Calculated properties

compound & space group & case & functional & remark & result \\
\hline
211 MAX phase AlZr2C & - & compare: mixture & PBEsol against the same mixture relaxed again & - & E(compound) − E(competing-phase mixture) in PBEsol 22 meV per atom \\
NiW4Hf9 & P63/mmc & - & r²SCAN & - & bulk elastic modulus 154 GPa \\
SrTeO4 & Pbcn & (010) surface, slab: large & the study of adsorption in HSE06 (starting from r2SCAN's structures) & - & E_ads of OH (HSE06) 2.16 eV \\
orthorhombic MgGeN2 & Pna21 & - & r2SCAN+rVV10 & - & depth of the in-gap state of the self-trapped hole 0.56 eV; self-trapping energy of the hole polaron 0.022 eV \\
Mo3Sc2O12 & Pbcn & - & HSE & - & calculated band-gap energy 5.15 eV \\
Au7Ag3(310) surface & C2/m & - & r²SCAN & - & work function φ 4.78 eV \\
Al2GeS(110) surface & I-42d & - & the study of adsorption in HSE06+D4 (starting from r2SCAN's structures) & - & H adsorption energy (HSE06+D4) -0.16 eV \\
PtNb2Se7 & C2/m & - & r2SCAN+D4 & - & elongation of the equilibrium morphology 1.41; flatness of the minimum-surface-energy crystal shape 2.76; area fraction of the dominant facet family in the Wulff shape 60 %; average surface energy of the equilibrium crystal shape 0.32 J/m²; formation energy of a 5 nm nanoparticle -0.667 eV/atom; equilibrium crystal shape (ECS) sphericity Ψ 0.71 \\
NbTaSnO6(110) surface & Cc & - & r²SCAN & - & γ_surf 0.85 J/m² \\
InZnAsTe(11-20) surface & R3m & atoms: as cut & HSE06, as a correction to r2SCAN+rVV10 & - & HSE06 ionization potential 5.05 eV; HSE06 electron affinity 3.91 eV \\
Sn3Au2 & P63/mmc & - & r2SCAN+rVV10 & - & elongation of the equilibrium morphology 1.11; flatness of the minimum-surface-energy crystal shape 1; average surface energy of the equilibrium crystal shape 0.701 J/m²; formation energy of a 5 nm nanoparticle 0.037 eV/atom; equilibrium crystal shape (ECS) sphericity Ψ 0.97 \\
ordered CdSe0.5S0.5(120) surface & Pna21 & - & r²SCAN & - & ionization potential (IP) 6.06 eV \\
Ca4ZrN4 & P-1 & - & r²SCAN & - & E_form -1.32 eV/atom \\
Ir4Ba5NaO18 & P1 & - & r²SCAN & the magnetic order is undecided & largest site-resolved magnetic moment 0.93 μB; μ0M 0.03 T; energy change from FM to the most stable non-FM ordering -51 meV per magnetic atom \\
MgBiO3 & R3 & - & HSE & - & calculated smallest valence-to-conduction band separation at the same k-point 2.68 eV \\
Al5Ra3(0001) surface & P63/mmc & - & r²SCAN & on (0001), next to Al and Ra, at a higher saddle than the lowest, with the bond at 1.37 Å & ETS(N2 dissociation, r²SCAN) 0.345 eV \\
gamma′-PdFe3N(211) surface & - & - & r²SCAN & - & γ_surf 1.99 J/m² \\
BiSbS3 & Pnma & - & r2SCAN+D4 & - & E_form -0.38 eV/atom \\
ordered AlSb0.5P0.5 & I-42d & - & r2SCAN+rVV10 & - & conduction-band density of states effective mass 0.58 mₑ; hole density-of-states effective mass 0.80 mₑ; smallest vertical gap to the next band up among states near the conduction band edge 0.00 eV; effective electron mass mn* in the direction of lowest mass 0.30 mₑ; largest principal value of the conduction-band effective mass tensor 0.60 mₑ; splitting between the spin-up and spin-down conduction band minima 0.00 eV \\
Ir3Si & Cmcm & - & r²SCAN & - & shear modulus G 80 GPa; Young's modulus (Y) 220 GPa \\
Sn2Au5 & C2/m & - & r²SCAN & - & shear modulus G 13 GPa; Young's modulus (Y) 37 GPa \\
Na8Tl7Ni8ScF48 & P312 & (0001) surface & r²SCAN & may be polar & γ_surf 0.48 J/m² \\
Pt8BaK3 & R3m & - & r²SCAN & - & shear modulus G 58 GPa; Young's modulus (Y) 148 GPa \\
Cd2HgMgTe4(110) surface & I-42m & - & r²SCAN & - & γ_surf 0.26 J/m² \\